C (space group Fd-3m), Sn migration by the vacancy mechanism, path: the lowest for long-range travel, on C's site, paired with a vacancy of C, charge -2 by HSE06 hybrid DFT (remark: depends on the cell's size; the same calculation in r2SCAN missed its lab check) => lowest eigenvalue of the saddle-point elastic dipole tensor relative to the orientation-averaged ground state (positive for lattice expansion) -28.9 eV, second-largest eigenvalue of the migration dipole tensor P_sad − ⟨P_gs⟩, ground state averaged over its orientations, positive sign for dilation 29.5 eV, highest principal value of the activation elastic dipole tensor (saddle point minus orientation-averaged ground state, positive for expansion) 49.9 eV
EI fragmentation Mg(OH)2 + e⁻ → [OH]⁺ + Mg(OH) + 2e⁻ (gas phase) by r2SCAN-D4//ωB97X-D3(BJ) (remark: not checked against measurements) => 0 K thermochemical limit for the reaction 17.46 eV
wurtzite ZnO, point defect Al_Zn, charge +1, defect conc. 1E20 cm-3, w/o free-carrier scattering by PBEsol (partly with r2SCAN force constants) + T-matrix and Boltzmann transport (remark: the same calculation in r2SCAN missed its lab check on dopants that give free carriers; the defect's scattering is probably a little low; the longest shear waves are probably too slow) => average phonon-defect scattering rate at 0.5 THz 0.021 ns⁻¹, average phonon-defect scattering rate at 1 THz 0.28 ns⁻¹
Al-terminated Al3Ta(110) with an adlayer of N(CH3)2, slab cell with a surface area of 1.4 nm² by rev-vdW-DF2 => work function of the adsorbate-covered surface at 2.9 per nm² 3.22 eV, average net Bader charge on each adsorbate at 2.9 nm^-2 -0.94 e, work function of the adsorbate-covered surface at 3.6 per nm² 3.10 eV, average net Bader charge on each adsorbate at 3.6 nm^-2 -0.94 e, work function of the adsorbate-covered surface at 4.3 per nm² 3.00 eV, average net Bader charge on each adsorbate at 4.3 nm^-2 -0.94 e
hydroxyl-covered monoclinic ZrO2(-111) with a bridging OH density of 4.5 × 10¹⁴ cm⁻², surface O atom (bonded to Zr, and to Hf of the adsorbate; accepting an H bond from O; 0.4 Å above the adsorbate-free surface's top heavy atom) beside the adsorbed product of the step O-H* + Hf(NEtMe)4 → O-Hf(NEtMe)3* + HNEtMe, surface concentration Γ = 0.75 nm⁻² by r2SCAN+rVV10 (remark: the product may have lower forms) => O-Zr bond distance 2.07 Å, O–Hf(ads) bond length 1.90 Å, r(H···A) as hydrogen-bond acceptor from O–H 2.07 Å
LiAg2Ge (space group Fm-3m), (001) top surface, current in that plane and perpendicular to [110], single crystal with fully diffuse surfaces by r2SCAN + a Boltzmann size-effect model (remark: not checked against measurements; its bulk resistivity comes from a calculation that missed its lab check; the phonons aren't converged) => ρ_film (5 nm, 295 K) 25.1 μΩ cm, ρ_film (10 nm, 295 K) 19.4 μΩ cm, ρ_film (20 nm, 295 K) 16.2 μΩ cm
gas-phase ion-pair formation e⁻ + SiH3CH2SiH2Me → SiH3CH2SiHCH3⁺ (rearranged) + H⁻ + e⁻, parent molecule: 1,3-disilabutane by ωB97M-V//ωB97X-D3(BJ) (remark: not checked against measurements) => 0 K thermochemical limit for the reaction 9.33 eV
bare Ru(0001), surface Ru atom (bonded to 9 Ru, and to Cl of the adsorbate; level with the adsorbate-free surface's top heavy atom; one of 2 alike) beside intact adsorbed Si2Cl6, coverage 0.99 per nm² by RPBE ΔSCF on r2SCAN+rVV10 geometries (remark: its lab check passed, but had no case like this; at best metastable, as a reacted form is lower) => Ru 3d5/2 core-level binding energy relative to E_F (calibrated against one experimental peak) 279.70 eV, Ru 3d5/2 binding energy shift relative to the substrate peak -0.30 eV
SH/H-terminated Ge(100)-(2×1) (one of each per dimer, all SH on the same side of the dimer row), band of the bend of GeH bonded to three Ge (8 modes per cell), 1.3 nm² per periodic cell by r2SCAN+rVV10 => position of the band's lowest-lying mode in the harmonic approximation 534 cm⁻¹, harmonic vibrational frequency of the band's highest mode 556 cm⁻¹
solid Ru(C5Me5)(C10H11) (C10H11 has SMILES [CH2-]C(C)=Cc1ccccc1), molecular crystal, space group P21/c, 4 formula units per primitive cell by rev-vdW-DF2 => Ru-C bond length (avg.) 2.209 Å, shortest intermolecular C···H distance 2.67 Å, shortest nonbonded H...H distance between molecules 2.15 Å, shortest nonbonded C...C distance between molecules 3.51 Å
diamond cubic Si, point defect Tc_i, charge -1, spin 1, about Td symmetry, nucleus: Si with 4 Si at 2.35 to 2.36 Å, 4.49 Å from the atom with the most spin, mean of 12 alike by r2SCAN on HSE06 geometries (remark: sensitive to the k-mesh) => spin-up minus spin-down electron count in the atom's Voronoi cell 0.011 electrons
gaseous SiMeCl3, name: trichloro(methyl)silane by binary-encounter-Bethe (BEB) theory on Hartree-Fock orbitals with an ωB97M-V threshold (remark: not checked against measurements) => electron-impact TICS at 12 eV 0.0883 Å², electron-impact TICS at 15 eV 1.29 Å², electron-impact TICS at 20 eV 4.77 Å², electron-impact TICS at 30 eV 9.66 Å², electron-impact TICS at 50 eV 13.6 Å², electron-impact TICS at 70 eV 14.4 Å²
Mo(110) (clean surface), reaction [O]* + MoCl5 → Cl* + [O]MoCl4* at a full inhibitor layer of pivalic acid (bound by tBuCOOH → C5H9O* + O* + ½ H2; 2.6 per nm²), in-plane cell area 1.54 nm² by optB88-vdW//r2SCAN+rVV10 (remark: not checked against measurements; other bonds change too) => final-state energy with products adsorbed, relative to reactants at infinite separation -1.37 eV, overall reaction energy, separated reactants to separated products 0.07 eV
non-crystalline InGaZnO4, O atom (bonded to 2 In and 1 Ga; 3.50 Å from the defect) at interstitial H (charge -1; as a hydroxyl; nearest metals Zn at 2.3 Å, Ga at 2.3 Å, Ga at 2.5 Å, Ga at 2.6 Å and Zn at 2.9 Å) by HSE06 on r2SCAN geometries (remark: such values missed their lab check; a learned potential made the glass; it may ionize in a larger cell; metals trap two of the electrons, and in HSE06 such forms are almost never as stable as charge +1) => ¹⁷O C_Q 4.31 MHz
SiH adsorbed on Cu(111) by r2SCAN+rVV10//rev-vdW-DF2 (remark: the same calculation in rev-vdW-DF2 missed its lab check) => formation energy referenced to gas-phase SiH4 and H2 -0.20 eV
gas-phase dissociative electron attachment e⁻ + Zr(OiPr) → Zr⁻ + OiPr by r2SCAN-D4//ωB97X-D3(BJ) (remark: not checked against measurements; an atom's spin-orbit lowering may be too small) => 0 K thermochemical limit for the reaction 4.13 eV
adsorbate-free W(110) surface, ordered monolayer of the carboxylic acid C12H24O2 (R-COOH → RCOO* + ½ H2, R = undecyl), packing density 4.04 molecules/nm², 2 per supercell by optB88-vdW on rev-vdW-DF2 geometries (remark: not checked against measurements) => monolayer formation energy per molecule from the uncoated substrate and the vapor (negative values favorable) -3.39 eV
germanium-doped Hf0.5Zr0.5O2 in the polar Pca2_1 phase, Ge on 9.38% of cation sites, unstressed, one Zr15Hf14Ge3O64 special quasi-random structure, single-domain, long axis labelled 1, positive 3 along the polarization relative to the fluorite parent phase by DFT (PBEsol) (remark: not checked against measurements) => piezoelectric coefficient e33 -1.76 C/m², piezoelectric coefficient e31 -2.45 C/m², piezoelectric coefficient e32 -1.73 C/m², piezoelectric coefficient e15 -0.47 C/m², piezoelectric coefficient e24 1.03 C/m²
the gas-phase dissociation PH2(SMe) → PH(SMe) + H by r2SCAN-D4//ωB97X-D3(BJ) (remark: not checked against measurements) => BDE(0 K) 2.97 eV
a-In-Zn-O (cation ratio In:Zn = 1:3), O atom (neighbours Zn at 1.91 Å (which has 4 O), Zn at 1.98 Å (4 O), Zn at 1.99 Å (5 O), Zn at 2.05 Å (5 O); 3.42 Å from the defect) at an O vacancy (charge +1; the missing O was bonded to 1 In and 3 Zn; nearest metals Zn at 1.9 Å, Zn at 1.9 Å, Zn at 2.5 Å, In at 2.6 Å and In at 3.3 Å) by HSE06 on r2SCAN geometries (remark: not checked against measurements; a learned potential made the glass; it may ionize in a larger cell; this form is never the stable one in HSE06) => ¹⁷O isotropic hyperfine coupling constant -35.1 MHz, ¹⁷O HFC tensor principal value of least magnitude -29.1 MHz, principal ¹⁷O hyperfine coupling constant of intermediate magnitude -29.4 MHz, oxygen-17 principal hyperfine parameter A of largest magnitude -46.8 MHz
zinc blende AlN with Sc on 4.17% of the cation sites, stress-free, one quasi-random Al46Sc2N48 cell by DFT-LDA (remark: not checked against measurements) => ΔE vs. wurtzite (B4) 51.2 meV per formula unit
gas-phase dissociative electron attachment e⁻ + IrCp(CO)(N2) → IrCp(CO)⁻ + N2 by ωB97M-V//ωB97X-D3(BJ) (remark: not checked against measurements) => 0 K thermochemical limit for the reaction -0.25 eV
Al5Y3O12 garnet, point defect Ni_Al, 16a site, CN = 6 (O), d_avg = 1.92 Å by DD-RSH-CAM (remark: less sure for a partly filled d or f shell; a charge may not be stable; the carriers may be the host's own; the host's gap may be too wide; this method missed its lab check) => (−/2−) thermodynamic transition level above the valence band edge 7.90 eV, (−/2−) thermodynamic transition level below the conduction band edge 0.18 eV
gas-phase dissociative electron attachment e⁻ + BCpCl2 → BCl2 + Cp⁻ by ωB97M-V//ωB97X-D3(BJ) (remark: not checked against measurements) => 0 K thermochemical limit for the reaction 1.91 eV